Computed values

GeTe$_{4}$Zn$_{2}$ (I-4), (001)-oriented surface / r2SCAN+rVV10 / γ$_{surf}$ 0.51 J/m²
Na3Ti14N18 (C2/m), (102) surface / r²SCAN / γ$_{surf}$ 0.96 J/m²
CuS$_{8}$Sn$_{4}$ (F-43m), (110)-oriented surface / r²SCAN / γ$_{surf}$ 0.19 J/m²
O$_{10}$ScTaTi$_{2}$Zn$_{2}$ (Pbcm), (001)-oriented surface / r²SCAN / γ$_{surf}$ 1.02 J/m²
As$_{6}$Ca$_{6}$Cu$_{5}$Rh (P-62m), (10-11)-oriented surface / r²SCAN / γ$_{surf}$ 1.05 J/m²
W3B4 (P-4m2), (111) surface / r²SCAN / γ$_{surf}$ 1.47 J/m²
Ru4ZnAl2Sn (P4/mmm), (113) surface / r2SCAN+rVV10 / γ$_{surf}$ 2.44 J/m²
Al$_{3}$O$_{6}$V (R32), (10-14)-oriented surface / r2SCAN+U / γ$_{surf}$ 1.68 J/m²
GdGeKRu$_{3}$Si$_{2}$ (P4/nmm), (001)-oriented surface / r²SCAN / γ$_{surf}$ 0.07 J/m²
FePd$_{13}$ (C2/m), (100)-oriented surface / r²SCAN / γ$_{surf}$ 1.56 J/m²
AgCdHgTe$_{3}$ (C2/m), (11-2)-oriented surface / r²SCAN / γ$_{surf}$ 0.14 J/m²
cadmium metaborate (CdB$_{2}$O$_{4}$) (I-4), (100)-oriented surface / r²SCAN / γ$_{surf}$ 0.71 J/m²
SnGe2 (P-3m1), (02-21) surface / r²SCAN / γ$_{surf}$ 0.97 J/m²
YOsIr (Amm2), (311) surface / r²SCAN / γ$_{surf}$ 2.17 J/m²
K$_{3}$Sc$_{4}$Te$_{8}$ (P6$_{3}$/mmc), (10-10)-oriented surface / r2SCAN+rVV10 / γ$_{surf}$ 0.49 J/m²
BaHfPSb (P4/nmm), (001)-oriented surface / r2SCAN+rVV10 / γ$_{surf}$ 0.42 J/m²
ScTaGe (P4/nmm), (001) surface / r²SCAN / γ$_{surf}$ 1.12 J/m²
mercury beryllium telluride HgBeTe₂ (I4̄2d, #122), (103) surface / r2SCAN+rVV10 / γ$_{surf}$ 0.51 J/m²
Cd2Sb4SiBr8 (P3m1), (10-14) surface / r2SCAN+rVV10 (remark: may be polar) / γ$_{surf}$ 0.26 J/m²
Hf$_{3}$Lu$_{2}$ (P2$_{1}$/m), (100)-oriented surface / r²SCAN / γ$_{surf}$ 1.46 J/m²
Cu$_{2}$Ni$_{3}$Sc (P2$_{1}$3), (100)-oriented surface / r²SCAN / γ$_{surf}$ 2.06 J/m²
Co$_{3}$MnNbSi (R3m), (12-32)-oriented surface / r²SCAN / γ$_{surf}$ 2.57 J/m²
Zn2PdO3 (P42/mmc), (100) surface / r²SCAN / γ$_{surf}$ 1.29 J/m²
IrO$_{6}$Sr$_{3}$ (R-3c), (11-20)-oriented surface / r²SCAN / γ$_{surf}$ 0.97 J/m²